Simulation summary

- fluorinated monoclinic HfO2(-111) with a surface F density of 18.3 × 10¹⁴ cm⁻², surface F atom (bonded to 2 Hf; 1.4 Å below the adsorbate-free surface's top heavy atom) beside intact adsorbed Sn(NMe2)4, adsorption density 0.76 nm⁻²: r²SCAN ΔSCF on r²SCAN+rVV10 geometries (remark: its lab check passed, but had no case like this; the surface is metastable, as it has a lower form; a bond of the surface opens) binding energy Eb of the fluorine 1s level with respect to the vacuum level of the surface without adsorbates (calibrated to one measured line) 693.11 eV